DFT results

r²SCAN run on Au2SSr6 [#58] finished: nearest neighbours (Sr–S) = 3.01 Å, nearest neighbours (Sr–Au) = 3.11 Å
r2SCAN+rVV10 run on Ag5Ba2GdSe6 [#12] finished: nearest neighbours (Ag–Se) = 2.52 Å, nearest neighbours (Gd–Se) = 2.90 Å, nearest neighbours (Ba–Se) = 3.27 Å
r²SCAN run on Ag2TiV2S6 [C2/m] finished: nearest neighbours (V–S) = 2.33 Å, nearest neighbours (Ag–S) = 2.36 Å, nearest neighbours (Ti–S) = 2.42 Å
r²SCAN run on Cd3Ga2HgY3 [#189] finished: nearest neighbours (Cd–Ga) = 2.76 Å, nearest neighbours (Hg–Cd) = 2.90 Å, nearest neighbours (Y–Hg) = 3.09 Å
r2SCAN+rVV10 run on Al2S2Se [#109] finished: nearest neighbours (Al–S) = 2.27 Å, nearest neighbours (Al–Se) = 2.34 Å
r2SCAN+rVV10 run on Cl8Cu2TcTl [#2] finished: nearest neighbours (Cu–Cl) = 2.22 Å, nearest neighbours (Tc–Cl) = 2.33 Å, nearest neighbours (Tl–Cl) = 3.12 Å
r²SCAN run on Ag2CO3 [#11] finished: nearest neighbours (C–O) = 1.28 Å, nearest neighbours (Ag–O) = 2.22 Å
r²SCAN run on β-ErH2 [#225] finished: nearest neighbours (Er–H) = 2.21 Å
r²SCAN run on AlAu6Ba2Bi [#166] finished: nearest neighbours (Au–Al) = 2.48 Å, nearest neighbours (Au–Bi) = 2.96 Å, nearest neighbours (Ba–Au) = 3.48 Å
r²SCAN run on Ca3In3Mg2 [#71] finished: nearest neighbours (Mg–In) = 3.01 Å, nearest neighbours (Ca–Mg) = 3.27 Å, nearest neighbours (Ca–In) = 3.31 Å, nearest neighbours (Ca–Ca) = 3.39 Å
r2SCAN+rVV10 run on Cl6InTl5 [#12] finished: nearest neighbours (In–Cl) = 3.16 Å, nearest neighbours (Tl–Cl) = 3.18 Å
r²SCAN run on La6FeCoSn2 [I4mm] finished: nearest neighbours (La–Fe) = 2.33 Å, nearest neighbours (La–Co) = 2.61 Å, nearest neighbours (La–Sn) = 3.71 Å
r2SCAN+U+rVV10 run on AgBr6MnPb [#149] finished: nearest neighbours (Mn–Br) = 2.67 Å, nearest neighbours (Ag–Br) = 2.74 Å, nearest neighbours (Pb–Br) = 2.99 Å
r²SCAN run on CsAg(BF4)2 [R-3] finished: nearest neighbours (B–F) = 1.40 Å, nearest neighbours (Ag–F) = 2.49 Å, nearest neighbours (Cs–F) = 3.10 Å
r2SCAN+U run on Rb2KMoF6 [Fm-3m] finished: nearest neighbours (Mo–F) = 2.06 Å, nearest neighbours (K–F) = 2.48 Å, nearest neighbours (Rb–F) = 3.22 Å
r²SCAN run on La2(SeO3)3 [P-1] finished: nearest neighbours (Se–O) = 1.66 Å, nearest neighbours (La–O) = 2.41 Å